First-principles data

formula	symmetry	system	method	remark	a$_{iso}$(²⁷Al) [MHz]	²⁷Al anisotropic hyperfine constant b (A∥ = a + 2b) [MHz]
alpha-Al2O3	R-3c	C on O's site, charge +1, spin 1/2, about C1 symmetry, nucleus: Al with 5 O at 1.81 to 2.06 Å, 2.41 Å from the atom with the most spin	PBEsol on HSE06 geometries	this charge is never the stable one; the isotropic part lacks core polarization	18.4	5.01